Computed values

We ran RPBE//r2SCAN+rVV10 on the removal of one surface atom as SiH2(g) on silicon (111) surface, fully hydrogen-terminated with one H per top Si atom, after adsorbing 10.4 H per nm² (surface area of 1.15 nm² per cell) (remark: not checked against measurements; a rebuilt layer, which a real surface needn't reach; an upper bound) and found that its energy of removal at the most favourable site found, using surface ligands where any are needed is 4.10 eV. We ran rev-vdW-DF2//r2SCAN+rVV10 on the removal of one surface atom as AlCl3(g) on pristine AlN(10-10) after adsorption of 6.5 HCl/nm² (surface area of 0.93 nm² per cell) (remark: not checked against measurements; an upper bound) and found that its energy of removal at the most favourable site found, using surface ligands where any are needed is 5.99 eV.